Simulation summary

BaAc3Cu2N4 [Amm2] (compare: mixture) was studied in LDA, where its V_0 (LDA) equals 18.60 A^3/atom and its E_f (LDA) equals -0.963 eV/atom.
A (001) slab of B3 Be1 W3 [Cmcm] was studied in r2SCAN, where its vacuum work function equals 4.55 eV.
The (001) surface of SnSi2O6 [C2] was studied in r2SCAN, where its E_surf equals 0.70 J m⁻².
A (031) slab of Cs2 Hg2 Mg1 Te4 [Ibam] was studied in r2SCAN (remark: perhaps lowered by a distortion), where its E_surf equals 0.15 J m⁻².
Within r2SCAN+rVV10, As12 Cd12 Sn1 Sr5 [P-31m] is found to have an atomic volume of 25.2 A^3/atom.
Within r2SCAN, In14Ge6TeS28 [P-1] is found to have a density of 4.43 g/cm3, a decomposition energy ΔE_d (compound minus competing phases) of 100 meV per atom and an E_coh per atom of 3.43 eV/atom.
Cd2 Nb2 O7 [I-42d] was studied in HSEsol, where its enthalpy of formation equals -2.24 eV/atom.
Within r2SCAN, the (010) surface of Zn2AlPN4 [Pc] is found to have an E_surf of 1.82 J m⁻².
Within the study of a defect (r2SCAN, against HSE06's band edges), H at an interstitial site (H_i) in As2 Mg1 Zn2 [P-3m1] is found to have a defect formation energy at mid-gap under the most favorable growth conditions of 1.80 eV.
Within HSE06+D3, Mo7 S61 Se5 W2 [P1] is found to have an atomic volume of 23.7 A^3/atom.
Within G0W0 with spin-orbit coupling, BaNb2MoO6 [Cmcm] is found to have a theoretical band gap E_g of 2.01 eV.
O2 Si1 [C2/m] was studied in r2SCAN+rVV10, where its rigidity modulus equals 15 GPa and its elastic modulus (E) equals 34 GPa. In experiments on O2 Si1 (amorphous), the Young's modulus is 73 GPa (bulk). In experiments on O2 Si1 (amorphous, vitreous), the shear modulus is 31 GPa (298 K).
Within r2SCAN, Ge1 Hf2 O8 Zr1 [I-42m] is found to have an atomic volume of 10.9 A^3/atom.
A (100) slab of Fe1 Ni1 Si4 [P4/mmm] (without spin polarization) was studied in r2SCAN, where its E_surf equals 1.80 J m⁻².
Be1 In2 S4 [I-4] was studied in HSE06, where its theoretical band gap E_g equals 2.93 eV.
Within r2SCAN+rVV10, H2 O2 Se2 Zn3 [Fdd2] is found to have an atomic volume of 15.0 A^3/atom.
Al1 Bi1 S2 [P2/c] was studied in r2SCAN, where its atomic volume equals 22.1 A^3/atom.
Cs2RbCuWSeS4 [P21/m] was studied in PBEsol, where its density equals 4.02 g/cm3 and its decomposition energy ΔE_d (compound minus competing phases) equals 32 meV per atom.
Within r2SCAN, C7 Ta2 Ti6 [Fm-3m] is found to have a rigidity modulus of 188 GPa and an elastic modulus (E) of 453 GPa.
Sc3Ti13C8 [R-3m] was studied in r2SCAN, where its atomic volume equals 14.1 A^3/atom.
Within HSEsol, Mg1 O2 V1 [R-3m] is found to have an enthalpy of formation of -2.70 eV/atom.
Within r2SCAN, alpha-ZrSi [Pnma] is found to have a rigidity modulus of 99 GPa and an elastic modulus (E) of 243 GPa.
Ge1 N4 Sn1 Zn2 [Pmn2_1] was studied in r2SCAN, where its electronic dielectric permittivity ε_el (r2SCAN meta-GGA) equals 6.27.
Within r2SCAN+U, at the ground state's structure, SrCaBN2Cl [P21/m] is found to have an estimated E_C − E_5d(Ce³⁺) of 0.46 eV.
Within r2SCAN, Ge1 Ni1 Tb1 [Pnma] is found to have an atomic volume of 17.7 A^3/atom.
Ga4 In1 O15 Sc3 Ti1 Zn1 [P2_1] was studied in r2SCAN, where its enthalpy of formation equals -2.68 eV/atom.
Within r2SCAN, against HSE06's band edges, a N atom occupying an O lattice site (N_O) in O11 Ta4 Tl2 [C2/c] is found to have a donor ionisation energy (E_C − E_D) of 2.54 eV.
Ir2 Pb3 Te3 [R-3] was studied in r2SCAN+rVV10, where its total magnetic moment per atom equals 0.00 μB/atom.
O16 Si1 V3 Y4 [Cm] was studied in r2SCAN+U, where its enthalpy of formation equals -3.19 eV/atom.
Within r2SCAN+rVV10, GaAl3Sb4 [Pmn21] is found to have an atomic volume of 29.0 A^3/atom.
Within r2SCAN+rVV10, the (103) surface of Pd4InAl [Pmn21] is found to have an E_surf of 1.64 J m⁻².
BaMgSi [P4/nmm] was studied in PBEsol, where its rigidity modulus equals 25 GPa and its elastic modulus (E) equals 61 GPa.